Simulation summary

According to SOGGA11, neutral W on the Mo site in WTiMo2S8 (Imm2) (supercell of 24 atoms) has an electronic density of states near the Fermi level (within about 0.4 eV) of 0.280 states/eV per atom.
At the PET-OMat-S (machine-learned potential) level, the (100) surface of Cu3SbTe4 (I-42m) (12.1 Å film) shows a surface energy σ of 0.4 J/m^2.
At the HSE06 level, neutral La on the In site (12-fold site) in tetragonal LaCoIn$_5$ (P4/mmm) (relative to the pure elements, supercell of 28 atoms) (remark: doubtful: it includes the strain energy of another functional's geometry) shows a defect formation energy of 1.2 eV.
According to r2SCAN, a Cr atom occupying a W lattice site (site 1 of 2) in tetragonal MgW$_4$Ir$_5$ (P4/mmm) (1-in-16 replacement) has a cell parameter a of 2.789 Å, a lattice constant c of 19.08 Å, an average distance from the dopant site to its 12 nearest neighbors of 2.722 Å and a relative change in mean atomic volume of -0.447 %.
At the HSE06 level, a Rh atom occupying a Co lattice site (site 1 of 2) in monoclinic Sr$_2$Co$_2$O$_5$ (Cm) (1-in-8 replacement) shows an electronic density of states near the Fermi level (within about 0.4 eV) of 0.002 states/eV per atom, a total spin moment per cell of 16 μB and a highest spin moment of any atom of 3.065 μB.
According to PET-MAD-S 1.6 (machine-learned potential), orthorhombic Cd$_3$Hg$_2$S$_5$ (Imm2) has a bulk modulus B of 58 GPa.
According to r2SCAN, Ir2Co3PtAl2 (Pmmm) has a net spin moment of 0.8 μ_B/atom.
According to HISS, the (100) surface of Ti5PtZn2 (I4/mmm) (7.6 Å film) has an electronic density of states near the Fermi level (within about 0.2 eV) of 0.824 states/eV per atom.
According to OFR2, NbSiSe (P4/nmm) has an electronic density of states near the Fermi level (within about 0.2 eV) of 0.417 states/eV per atom.
According to PBEsol, a neutral Au monovacancy in tetragonal Mg$_2$AuAg (P4/mmm) (relative to the pure elements, supercell of 32 atoms) has a defect formation energy of 1.4 eV.
According to r2SCAN+rVV10, an As atom occupying a Te lattice site (next to 3 Bi and 3 Ge) in hexagonal Ge$_2$Bi$_2$Te$_5$ (1-in-20 replacement) has a cell parameter a of 4.267 Å, a lattice constant c of 17.38 Å, an average distance from the dopant site to its 6 nearest neighbors of 2.905 Å and a relative change in mean atomic volume of -2.100 %.
At the PBEsol level, the (110) surface of CaSiN2 (I-42d) (7.4 Å film) shows a surface energy σ of 1.6 J/m^2.
At the LDA level, a neutral As monovacancy (site 1 of 2) in tetragonal Ga$_5$As$_4$Sb (I$\bar{4}$m2) (supercell size: 30 atoms) shows a calculated occupied-unoccupied gap of 0.000 eV.
At the HSE06 level, a (10-10) film of SrLaIn (about 10 Å thick) shows an electron work function of 3.3 eV.
At the r2SCAN level, the (11$\bar{2}$0) rhombohedral Co$_4$NiCu$_2$ surface (R3m) (4.9 Å thick film) shows a mean nearest-neighbour distance of 2.372 Å, a film thickness measured between the outermost atomic centers of 3.639 Å and a separation of the closest pair of atoms of 2.332 Å.
According to PBEsol, neutral Ag on the Zn site in monoclinic Pd$_3$AgZn (C2/m) (supercell size: 30 atoms) has an electronic density of states near the Fermi level (within about 0.4 eV) of 0.570 states/eV per atom.
At the PBEsol level, the (100) surface of InGaNSb (Pmn21) (11.5 Å film) shows an ionization energy of 4.6 eV.
According to r2SCAN+SOC, the (100) tetragonal LuAgTe$_2$ surface (P$\bar{4}$2$_1$m) (3.4 Å thick film) (remark: doubtful: it includes the strain energy of another functional's geometry) has a surface energy σ of 0.6 J/m^2.
According to r2SCAN, tetragonal Ba$_2$ZrFeO$_6$ (I4/mmm) has a cell parameter a of 5.749 Å and a lattice constant c of 8.130 Å.
According to rVV10, monoclinic HfTaTi$_2$Se$_8$ (Cm) has an electronic density of states near the Fermi level (within about 0.4 eV) of 0.435 states/eV per atom.
According to PBEsol, a Sc atom occupying a Bi lattice site (6-fold site) in triclinic BiO$_2$ (P$\bar{1}$) (1-in-12 replacement) has a substitution energy E$_{sub}$ of -3.8 eV.
According to HSE06, the (100) monoclinic YSc$_4$AlN$_6$ surface (C2/m) (14.2 Å thick film) (remark: doubtful: the cell's symmetry or starting geometry may have kept it from a lower structure) has a calculated band-gap energy of 1.0 eV.
At the r2SCAN level, the (100) tetragonal MoPt$_4$ surface (I4/m) (9.3 Å thick film) shows a mean nearest-neighbour distance of 2.672 Å, a film thickness measured between the outermost atomic centers of 8.425 Å and a separation of the closest pair of atoms of 2.639 Å.
According to r2SCAN+D3(BJ), a sheet of HfSn3S5Se3 (Pm) (1 layer) has a formation energy of -0.7 eV atom⁻¹.